{"compound": "dissociative electron attachment to gas-phase GaH(AsH3) producing GaH⁻ and AsH3", "method": "PBE0-D3(BJ)//ωB97X-D3(BJ)", "remark": "not checked against measurements", "thermodynamic threshold (T = 0 K) [eV]": 0.05}
{"compound": "gas-phase dissociative ionization e⁻ + Ir(MeCp)(CO)2 → Ir(MeCp)(CO)⁺ + CO + 2 e⁻", "method": "B2GP-PLYP-D3(BJ)//ωB97X-D3(BJ)", "remark": "not checked against measurements", "thermodynamic threshold (T = 0 K) [eV]": 9.91}
{"compound": "gas-phase dissociative electron attachment e⁻ + HfCp2 → HfCp⁻ + Cp", "method": "PBE0-D3(BJ)//ωB97X-D3(BJ)", "remark": "not checked against measurements; a ground state's spin is unsure", "thermodynamic threshold (T = 0 K) [eV]": 4.15}
{"compound": "gas-phase dissociative ionization e⁻ + GeMeCl → GeCl + CH3⁺ + 2 e⁻", "method": "ωB97M-V//ωB97X-D3(BJ)", "remark": "not checked against measurements", "thermodynamic threshold (T = 0 K) [eV]": 12.45}
{"compound": "dissociative (e,2e) reaction of gas-phase PtOBr2 leading to neutral PtBr2 and the O⁺ ion", "method": "ωB97M-V//ωB97X-D3(BJ)", "remark": "not checked against measurements; a ground state's spin is unsure", "thermodynamic threshold (T = 0 K) [eV]": 16.17}
{"compound": "gas-phase ion-pair formation e⁻ + c-C4F8O → C4F7O⁺ (SMILES F[C]1OC(F)(F)C(F)(F)C1(F)F) + F⁻ + e⁻", "system": "parent molecule: octafluorotetrahydrofuran", "method": "B2GP-PLYP-D3(BJ)//ωB97X-D3(BJ)", "remark": "not checked against measurements", "thermodynamic threshold (T = 0 K) [eV]": 10.01}
{"compound": "gas-phase ion-pair formation e⁻ + ZrMeF3 → ZrF3⁺ + CH3⁻ + e⁻", "method": "B2GP-PLYP-D3(BJ)//ωB97X-D3(BJ)", "remark": "not checked against measurements", "thermodynamic threshold (T = 0 K) [eV]": 11.10}
{"compound": "the gas-phase dissociative ionization e⁻ + AlMe(hfac) → AlMe⁺ + hfac + 2 e⁻", "system": "hfac: hexafluoroacetylacetonato", "method": "r²SCAN-D4//ωB97X-D3(BJ)", "remark": "not checked against measurements", "thermodynamic threshold (T = 0 K) [eV]": 13.05}